HSE06 predicts that ZnTa (P4/nmm) has a volume of 17.0 Å³ per atom.